Compound & Symmetry & Case & Method & Remark & Result \\
\hline
amorphous SiO2 with 4.1 OH per nm² & - & band of the bend of OH bonded to Si (the lower in wavenumber of 2 such; one mode per cell) at the reacting site before the step O-H* + O-Hf(C5H5)(NMe2)2* → (O)2Hf(C5H5)(NMe2)* + HNMe2 (earlier: HfCp(NMe2)3 binds at O-H and loses NMe2 as HNMe2), 1.5 nm² cell & rev-vdW-DF2 & not checked against measurements; one small patch, and a learned potential made the glass & infrared intensity (per cell, field normal to the surface) 11 km/mol \\
tetragonal (P42/nmc) ZrO2 with Al on 6.25% of the cation sites and Ta on 6.25% of the cation sites & - & clamped to the polar phase's (001) plane at -2% biaxial strain, in its own lowest orientation, one quasi-random Zr28Al2Ta2O64 cell & r2SCAN+rVV10 & this method missed its lab check; the tetragonal cell is distorted, and is tetragonal only on average & mean static permittivity (at fixed strain) 36.2; static permittivity normal to the film (at fixed strain, with its fourfold axis in the film's plane) 48.9; lowest principal static permittivity (at fixed strain) 18.7; middle principal static permittivity (at fixed strain) 40.0; highest principal static permittivity (at fixed strain) 49.8 \\
excess Mo atom in non-crystalline GeO$_2$ & - & total charge +1, sample mean over the set of cells & DD-PBE0 on r2SCAN geometries & not checked against measurements; a learned potential made the glass; charge or spin leaves the guest in some cells; an electronic state is unsure; a lower path may be missing & barrier to migrate 10 Å from its lowest site 5.20 eV \\
HiPr-amd adsorbed on Cu(111) & - & HiPr-amd: N,N'-diisopropylacetamidine & RPBE//rev-vdW-DF2 & the same calculation in rev-vdW-DF2 missed its lab check & adsorption energy (negative if bound) 0.47 eV; formation energy (against CH4(g), NH3(g) and H2(g)) 8.72 eV \\
Si-H bond oxidation by Br$_2$ in aqueous solution (Si cluster model SiH(SiH$_3$)$_2$-H) & - & single-step oxidation in 1 M etchant, 3 extra water molecules treated explicitly & PBE0-D3(BJ)/SMD//B3LYP-D4 & this method missed its lab check; rough, as its top isn't a saddle & Gibbs energy barrier at 25 °C (largest rise from the reactants or any minimum reached first) 36.5 kJ/mol; log10 of the Eyring rate per bond in s⁻¹ (25 °C, 1 mol/L of etchant) 6.4 \\
the reaction CH2NH2* → CH2NH* + H* on Si-terminated TaSi2(10-12) & - & - & rev-vdW-DF2 & this method missed its lab check & activation barrier from the adsorbed reactant 1.23 eV \\
amorphous Ga2O3 & - & Ga atom (bonded to 5 O at 1.88 to 2.04 Å), defect-free, quenched sample 1 & HSE06 on r2SCAN geometries & such values missed their lab check; a learned potential made the glass; the sign means little, as η is near 1 & quadrupole coupling C_Q of ⁷¹Ga -4.8 MHz \\
clean (110) surface of molybdenum & - & reaction Ru(tmm)(CO)3 → Ru(tmm)(CO)2* + CO* (Ru(tmm)(CO)3 = tricarbonyl(trimethylenemethane)ruthenium) at a full inhibitor layer of acetylacetone (enol) (bound by Hacac → C5H7O2* + ½ H2; 3.3 per nm²), less one molecule per cell,, cell footprint 1.54 nm², gas pressure set to 10 Pa & transition-state theory on optB88-vdW//r2SCAN+rVV10 & not checked against measurements; from a constrained structure, not a true saddle; the top may be a constrained point on the way into the layer; with estimated vibrations & Arrhenius activation energy of the reaction from the adsorbed state (250 °C) 1.01 eV; log10 of the rate constant of the reaction from the adsorbed state in s⁻¹ (250 °C) 3.7; log10 of the reverse rate constant in s⁻¹ (250 °C) 1.8; log10 of the forward rate per site in s⁻¹, ignoring the reverse reaction (250 °C) -3.5 \\
O-vacancy defect in a-In-Ga-Zn-O of metal composition In:Ga:Zn = 3:2:1 (atomic) & - & 174-atom cell, configuration 8, Fermi energy at the conduction band edge, ½O$_2$ reference & HISS & a learned potential made the glass; not checked against measurements & lowest formation energy plus long-range migration barrier (charge +2) 4.60 eV \\
wurtzite gallium nitride & - & gallium on the nitrogen site, charge -1, spin 1/2, about Cs symmetry, nucleus: Ga with 3 N at 1.94 to 1.99 Å and 1 Ga at 2.22 Å, 2.22 Å from the atom with the most spin, mean of 2 alike & DD-PBE0 on HSE06 geometries & the isotropic part lacks core polarization & isotropic ⁶⁹Ga hyperfine coupling a 211 MHz; axial ⁶⁹Ga hyperfine coupling b (A∥ = a + 2b) 23.0 MHz \\
iridium & Fm$\bar{3}$m & Sb substituting for Ir at the unstable stacking fault for 1/6[11$\bar{2}$] slip on (111) & DFT-r2SCAN & not checked against measurements & segregation energy (on the site nearest the fault plane, negative if bound) -0.377 eV; change in the fault energy per 1% of sites (estimated for a dilute random solution) -22.6 mJ/m² \\
a-Al$_2$O$_3$ with an OH site density of 7.2 sites/nm² & - & reaction O-H* + MoCl5 → O-MoCl4* + HCl at a full inhibitor layer of acetylacetone (enol) (bound by Hacac + OH* → C5H7O2* + H2O; 3.6 per nm²), A = 1.11 nm² per cell & HSE06-D3(BJ)//r2SCAN+rVV10 & not checked against measurements; a surface atom is drawn up, over an unknown barrier; an unconfirmed saddle; one patch of a glass that a learned potential made; the slab has a lower form & transition-state energy (relative to the separated reactants) 1.08 eV; shift of the transition-state energy by the inhibitor (inhibited less uninhibited surface, each at its best site) 2.52 eV \\
Pca2₁ HfO$_2$ with 6.25% Sr on cation sites, compensated by vacancies on 3.12% of O sites & - & (111) film, equibiaxial strain +2%, one SQS realization, cell contents Hf$_{30}$Sr$_2$O$_{62}$ & DFT-r2SCAN & not checked against measurements; the polar phase is strongly distorted & lattice constant a 5.271 Å; lattice constant b 5.083 Å; lattice constant c 5.150 Å \\
amorphous In-Zn-O with In:Zn = 1:1 & - & O atom (bonded to 3 In and 1 Zn; 2.69 Å from the defect) at interstitial H (charge +1; as a hydroxyl; nearest metals In at 2.5 Å, In at 2.7 Å, In at 2.7 Å, Zn at 2.8 Å and Zn at 2.9 Å) & HSE06 on r2SCAN geometries & such values missed their lab check; a learned potential made the glass; includes a lasting rearrangement of the glass & quadrupole coupling C_Q of ¹⁷O 2.12 MHz \\
Si_3≡Si• near SiO$_2$ on Si$_{0.75}$Ge$_{0.25}$(001) strained to the Si lattice & - & 0.8 Å into the Si0.75Ge0.25 from interface 2, total charge 0, reaction: Si• + HCl → Si-Cl + H & r2SCAN + transition-state theory with a kT/h prefactor & one path at one site in one model; the released atom ends up bonded, not free; not checked against measurements & log10 of the zero-point-corrected forward rate per second (at 125 °C) 10.0; log10 of the zero-point-corrected forward rate per second (at 400 °C) 11.4; log10 of the zero-point-corrected reverse rate per second (at 125 °C) -1.2; log10 of the zero-point-corrected reverse rate per second (at 400 °C) 4.8 \\
free-standing Hf$_{0.5}$Zr$_{0.5}$O$_2$ slab (parent phase: polar orthorhombic Pca21, orientation: (011), cation layers: 6) & - & P ∥ c, alt. Hf/Zr planes, 1×2 cell, 1 O²⁻ per 75 Å² relocated from (−) face to (+) face & r2SCAN+rVV10 & not checked against measurements & surface energy (mean of both faces) 1.9 J/m²; energy relative to the bulk monoclinic (P21/c) phase 768.4 meV per cation; energy of the crystal that it was cut from relative to the bulk monoclinic (P21/c) phase 38.7 meV per cation; energy change from the bare film (per pair of charges put on the faces, negative if favorable) -2.248 eV; vacuum level at the polarization's positive face minus that at its negative face 0.28 eV; change in ionisation energy from the bare film (from the bulk band edge, mean of both faces) -0.61 eV \\
gas-phase DEA reaction e⁻ + LaO → La + O⁻ & - & - & ωB97M-V//ωB97X-D3(BJ) & not checked against measurements; includes a large, rough spin-orbit shift; an atom's spin-orbit lowering may be too small & thermochemical threshold energy at 0 K 6.25 eV \\
the gas-phase dissociative electron attachment e⁻ + TaHF2 → TaHF⁻ + F & - & - & ωB97M-V//ωB97X-D3(BJ) & not checked against measurements; a ground state's spin is unsure & thermochemical threshold energy at 0 K 5.76 eV \\
CCHCHC(O)CHC* → CCHCHCCHC* + O* on Rh(111) & - & - & rev-vdW-DF2 & not checked against measurements & reaction energy (each species adsorbed separately) -0.36 eV \\
3C-silicon carbide & F$\bar{4}$3m & complex formed by an oxygen dopant on a carbon site and a phosphorus dopant on a silicon site, most stable geometry for each charge state & DFT-r2SCAN & the pair may not be bound; not checked against measurements & transition level above valence band (+2/+1) 0.68 eV; pressure coefficient of the transition level's height above the valence band (+2/+1) 5 meV/GPa; pressure coefficient of the transition level's depth below the conduction band (+2/+1) -8 meV/GPa \\
(CH3)2NNH2 on the (0001) surface of ruthenium & - & - & r2SCAN+rVV10//rev-vdW-DF2 & the same calculation in rev-vdW-DF2 missed its lab check on binding energies & harmonic free energy of adsorption at 10 Pa (200 °C) -0.68 eV; harmonic free energy of adsorption at 10 Pa (300 °C) -0.41 eV; harmonic free energy of adsorption at 10 Pa (400 °C) -0.14 eV \\
amorphous In-Ga-O with In:Ga = 1:5 & - & In atom (neighbours O at 2.05, 2.14, 2.14, 2.15, 2.44 and 2.54 Å; nearest metal Ga at 2.94 Å; 4.66 Å from the defect) at an O vacancy (charge +1; the missing O was bonded to 3 Ga; nearest metals Ga at 1.8 Å, Ga at 2.2 Å, Ga at 2.2 Å, Ga at 2.7 Å and Ga at 3.4 Å) & DFT-r2SCAN & a learned potential made the glass; this form is never the stable one in HSE06 & net s spin on the atom (in its PAW sphere) 0.005 electrons; net p spin on the atom (in its PAW sphere) 0.003 electrons; net d spin on the atom (in its PAW sphere) 0.002 electrons \\
hydroxylated wurtzite ZnO(0001) with 5.6 bridging OH/nm² & - & reaction O-GaMe2* + H2O → O-GaMe(OH)* + CH4 (co-reactant's ligand exchange; following O-H* + GaMe3 → O-GaMe2* + CH4; the grafted Ga is bonded to one O and one OH of the surface), A = 1.08 nm² per surface cell & RPBE//r2SCAN+rVV10 & not checked against measurements; the polar slab has an unscreened field & adsorption energy before reaction (negative if bound) -0.67 eV; reaction energy (from the separated reactants to the separated products) -1.23 eV; reaction energy (from the separated reactants to the separated products, at the best site found) -1.28 eV; reaction energy (from the separated reactants to the adsorbed products, before desorption) -0.97 eV; desorption energy of the gaseous product -0.27 eV \\
amorphous carbon-doped silicon oxide (SiCOH) with a methyl/Si molar ratio of unity (represented by Si$_{22}$C$_{22}$O$_{33}$H$_{66}$) & - & reaction Si-CH3 + HCl → Si-Cl + CH4 of one molecule with one Si-CH3 bond, one bond chosen as representative, 1.84 Å long, coordination 3 O + 1 C at the attacked Si and 3 H + 1 Si at the leaving C, angles to the bond at that C 111°, 111°, 111° & r2SCAN on r2SCAN+rVV10 geometries & not checked against measurements; the glass is a bond-switching model & energy of the molecule beside the bond before it reacts (relative to the free gas and the empty glass) -0.28 eV \\
AlH$_2$Cl on Al-terminated gamma-TiAl(110) & - & - & optB88-vdW//rev-vdW-DF2 & the same calculation in rev-vdW-DF2 missed its lab check; a bond is so stretched that an adsorbate may be little more than its pieces & adsorption energy (negative if bound) -2.04 eV; formation energy (against Al(s), HCl(g) and H2(g)) -2.43 eV \\
cross-layer N_SV_S complex in suspended monolayer 2H-MoS$_2$ & - & - & DFT-HSE06 & a lower bound, as the guest's own compounds aren't counted; not checked against measurements & formation energy when neutral (Mo-rich, with N from N2 gas) 1.26 eV; formation energy when neutral (S-rich, with N from N2 gas) 4.18 eV \\
the gas-phase dissociative ionization e⁻ + ZrMe → Zr⁺ + CH3 + 2 e⁻ & - & - & CCSD(T)//ωB97X-D3(BJ) & not checked against measurements; a ground state's spin is unsure; spin-contaminated; an atom's spin-orbit lowering may be too small & thermochemical threshold energy at 0 K 9.19 eV \\
clean (2×1)-reconstructed Si$_{0.5}$Ge$_{0.5}$(001) & - & reaction SiH2Cl2(g) → SiHCl2* + H* (dissociative adsorption) at the two atoms of one dimer (bare Si and bare Si), A = 2.46 nm² per surface cell & HSE06-D3(BJ)//r2SCAN+rVV10 & r2SCAN+rVV10 missed its lab check on barriers; one random arrangement of the alloy & activation barrier (from the adsorbed state) 0.17 eV; transition-state energy (relative to the separated reactants) -0.36 eV; reverse barrier 2.09 eV; overall barrier (largest rise from any state to a later one) 0.17 eV \\
AlN in the flat-layer P6_3/mmc-type hexagonal structure (planarity imposed), with Mg on 25% and Ta on 12.5% of cation sites & - & in-plane lattice fixed to that of wurtzite (0001) at +2% biaxial strain, one Al$_{30}$Mg$_{12}$Ta$_6$N$_{48}$ special quasirandom structure & HSE06 on r2SCAN+rVV10 geometries & this method missed its lab check & calculated band gap (counting any defect levels) 1.7 eV \\
adsorbate cyclo[CH(SiH$_3$)CHCHCHCH] on a CoSi(100) slab with Co and Si both in the terminating layer & - & - & detailed balance with unit sticking on rev-vdW-DF2 & this method missed its lab check on binding energies; some starts fell apart, so it may be short-lived & log10 of the desorption rate constant in s⁻¹ (200 °C) -3.7; log10 of the desorption rate constant in s⁻¹ (300 °C) 0.2; log10 of the desorption rate constant in s⁻¹ (400 °C) 2.8 \\
adsorption structure of Si$_2$Cl$_6$ on bare, non-hydroxylated m-HfO$_2$($\bar{1}$11) & - & coverage 0.76 per nm², reacted: split into Si2Cl4 (on Hf and O) and 2 × Cl (on Hf), 2 Si-Cl bonds opened & ωB97M-V//r2SCAN+rVV10 & not checked against measurements; other products may be lower & reactive adsorption energy from the gas (negative if exothermic) -4.47 eV \\
In-Ga-Zn oxide (amorphous, 5:1:3 metal atomic ratio) & - & Zn atom (neighbours O at 1.94, 2.02 and 2.03 Å; H at 1.65 Å; nearest metal Zn at 2.87 Å; 1.65 Å from the defect) at interstitial H (charge -1; as H on metal; nearest metals Zn at 1.7 Å, In at 1.8 Å, Zn at 2.6 Å, Zn at 3.1 Å and Ga at 3.2 Å) & DFT-r2SCAN & such values missed their lab check; a learned potential made the glass; usually not the lowest form at this charge & quadrupole coupling C_Q of ⁶⁷Zn 23.8 MHz; field-gradient asymmetry η 0.22 \\